Computed values

We ran r²SCAN on an In atom (bonded to 5 O; 2.75 Å from the defect) at interstitial H (charge +1; as a hydroxyl; nearest metals In at 2.6 Å, Zn at 2.6 Å, Ga at 2.7 Å, In at 2.8 Å and Zn at 2.8 Å) in amorphous InGaZnO<sub>4</sub> with a low mass density of 5.24 g cm⁻³ (remark: not checked against measurements; a learned potential made the glass; without the cell's charged background, about 0.2 eV higher per unit of positive charge; with the core hole its sign may differ) and found that its initial-state In 1s core-level shift (CLS) from the mean In binding energy in the defect-free film is 0.45 eV and its defect-induced initial-state shift in the In 1s binding energy of the same atom is 0.29 eV.